According to LC-ωPBE-D3(BJ)/SMD//B3LYP-D4, Si–Cl bond cleavage in SiCl$_{2}$(OH)-Cl via acid hydrolysis with H$_{3}$O⁺ in water (3 further explicit waters, etchant at 1 mol/L, associative path) (remark: this method missed its lab check; probably too high, as the hydronium must stay beside the bond) has a Gibbs energy of activation at 25 °C taken as the largest increase from the reactants or any preceding minimum of 74.6 kJ mol⁻¹ and a log₁₀(k$_{TST}$/s⁻¹) per bond (25 °C, [etchant] = 1 M) of -0.3.